Simulation summary

ZnSe(110)/AlGaN2(100) [wurtzite (11-20)] interface | r2SCAN+rVV10 with HSE06 band edges | valence offset (film less substrate) 0.677 eV | conduction offset (film less substrate) -1.37 eV
Pnma NaMgF3(101) on Pm-3m KMgF3(100) | r2SCAN+rVV10 with HSE06 band edges | valence offset (film less substrate) -0.0798 eV | conduction offset (film less substrate) -0.268 eV